Simulation summary

According to PBE, WTiSi2 [P-6m2] has an elastic constant C13 of 147.5 GPa, an elastic constant C33 of 325.2 GPa, an elastic constant C44 of 135.3 GPa, a Poisson's ratio (Hill average) of 0.292, a longitudinal speed of sound in a polycrystal of 5.929 km/s and a transverse speed of sound in a polycrystal of 3.215 km/s.
According to HSEsol, an Al2PAs(11-20) slab [R3m] (film thickness 11.8 Å) has an electron affinity of 4.30 eV.
At the HSE06@PBE level, a SnSi3(010) slab [Fmm2] (9.7 Å slab, dangling bonds saturated with H) shows an ionization potential of 4.82 eV.
At the r²SCAN+D3(BJ) level, the (0001) surface of Cs [P63/mmc] (13.2 Å film) shows a work function of 2.08 eV. In experiments on Cs (A2 (bcc), Im-3m), the work function is 1.94 eV (photoelectric).